Simulation summary

Within harmonic transition-state theory on r²SCAN+rVV10//rev-vdW-DF2, the reaction Al(dmap)(CH3)* → Al(CH3)* + dmap* on Al/Cu-terminated η2-CuAl(001) (axes b < c < a) (dmap: 1-dimethylamino-2-propoxide) (remark: the same calculation in rev-vdW-DF2 missed its lab check on barriers; DFT didn't follow the whole path) is found to have a log10 of the forward rate constant in s⁻¹ at 200 °C of 1.6, a log10 of the forward rate constant in s⁻¹ at 300 °C of 3.7, a log10 of the forward rate constant in s⁻¹ at 400 °C of 5.1 and a log10 of the reverse rate constant in s⁻¹ at 300 °C, per site at unit coverages of 7.7.
Within harmonic transition-state theory on RPBE//rev-vdW-DF2, the reaction SiH2Cl2* → SiH2Cl* + Cl* on Si-terminated Mo3Si(110) precovered with 14.8 F per nm² (1.35 nm² cell) (remark: the surface itself rearranges; the layer rearranges into a lower form than its reference; it may split as it lands; the layer has a lower arrangement that the search missed; counts from the reactant's rearranged layer; the top may be too high, as its layer is in a higher form than the reactant's; may include a further rebuilding of the surface; the reactant is unbound in this method, so this means little) is found to have a log10 of the forward rate constant in s⁻¹ at 200 °C of -25.0, a log10 of the forward rate constant in s⁻¹ at 300 °C of -18.6 and a log10 of the forward rate constant in s⁻¹ at 400 °C of -14.1.